Pb2HfTiO6 [P4/mmm] | DFT-PBE (remark: doubtful: it includes the strain energy of another functional's geometry) | formation energy: -2.4 eV per atom
Zn4TeSe3 [P-43m] | r2SCAN+D3(BJ) | formation energy: -0.7 eV per atom
Ca (calcium) [Im-3m] | PBE+D3 | density of states within about 0.2 eV of the Fermi level: 1.540 states/eV per atom | mean Fermi velocity: 3.698 10⁵ m/s | elastic constant C11: 16.80 GPa | elastic constant C12: 17.14 GPa | elastic constant C44: 10.78 GPa
CdHgZn2S4 [P3m1], +2.4% biaxial strain in the (0001) plane, other dimensions held | DFT-PBEsol | mean distance to the nearest neighbour: 2.409 Å | shortest distance from Hg to its first shell of neighbours: 2.541 Å | longest distance from Hg to its first shell of neighbours: 2.547 Å
KRbSn2O3 [R-3m], +1.6% biaxial strain in the (0001) plane | PBE+D3(BJ) | energy relative to the unstrained cell: 3.377 meV/atom | mean in-plane stress, positive in tension: 1.429 GPa
GaSbSeTe2, ultrathin sheet | DFT-PBE | mean distance to the nearest neighbour: 2.846 Å | height between the outermost atoms: 7.002 Å | lattice constant a: 4.059 Å | mean distance from the Ga site to its 6 nearest neighbours: 2.837 Å
PdRh2O4 [Fd-3m] | DFT-PBEsol | computed band gap: 0.0 eV
In3AlN4 [R3m] | DFT-PBE | volume: 15 Å³ per atom
BaCaRuO4 [I4mm], -3% biaxial strain in the (001) plane, other dimensions held | AM05 | density of states within about 0.2 eV of the Fermi level: 0.422 states/eV per atom
Si2GeSn [Pmm2], +4.5% shear strain between [100] and [001] | GFN1-xTB (tight binding) | lowest optical phonon at the zone centre (negative if imaginary): 57.97 cm⁻¹
SnSi5C4Ge2 [Cm], +2.25% biaxial strain in the (010) plane | DFT-r2SCAN | lattice constant a: 18.13 Å | lattice constant b: 3.367 Å | lattice constant c: 6.118 Å | density: 4.229 g/cm³ | mean distance to the nearest neighbour: 2.042 Å | shortest distance from Si to its first shell of neighbours: 1.879 Å
K2La2V3O10 [I4/mmm] | DFT-PBE | density: 5.056 g/cm³ | mean distance to the nearest neighbour: 2.061 Å | lattice constant a: 3.883 Å | lattice constant c: 29.14 Å | mean distance from the V site to its first shell of neighbours: 1.883 Å
NaLiTa2S6 [Cmmm] | MACE-MPA-0 (machine-learned potential) | bulk modulus: 71 GPa
Li2CoMn3O8 [R-3m] | DFT-r2SCAN | computed band gap: 0.0 eV
NbWS4 [Cm] | SCAN | density of states within about 0.2 eV of the Fermi level: 0.395 states/eV per atom
SrZrCo4Ge4 [C2/m] | DFT-PBEsol | computed band gap: 0.0 eV
GaAl2B3N6 [Cm], +1.5% uniaxial strain along [010], other dimensions held | PBE+D3(BJ) (remark: doubtful) | hole mass (harmonic mean over directions): 0.812 m_e
W2Mo2S5Se3 [P3m1] | PBE+D3(BJ) | formation energy: -0.8 eV per atom
TaTeSe, ultrathin sheet, +0.8% uniaxial strain in its plane, at right angles to a shortest lattice vector | DFT-PBEsol | density of states within about 0.2 eV of the Fermi level: 0.889 states/eV per atom | energy relative to the unstrained cell: 0.381 meV/atom | uniaxial stress, positive in tension: 0.699 N/m
Hf2CrN3 [P-3m1], +3% biaxial strain in the (0001) plane | DFT-PBE | lattice constant a: 3.259 Å | density: 11.26 g/cm³ | mean distance to the nearest neighbour: 2.214 Å | longest distance from Hf to its first shell of neighbours: 2.304 Å | strain normal to the (0001) plane: -2.733 %
ZnSe [P4/nmm], -3% biaxial strain in the (001) plane | HSE06+D3(BJ) | computed band gap: 2.6 eV [experiment: unstrained ZnSe (F-43m): band gap 2.69 eV (direct)]
L10 TiGa [P4/mmm], -2.4% uniaxial strain along [001] | MACE-MPA-0 (machine-learned potential) | volume: 16 Å³ per atom
NbWMo2Se8 [Imm2], +1.5% biaxial strain in the (010) plane | GFN1-xTB (tight binding) | density of states within about 0.4 eV of the Fermi level: 0.331 states/eV per atom
SiGe3O8 [Cmmm] | rigid-ion Morse (force field) | energy relative to the Immm order: -1.158 meV/atom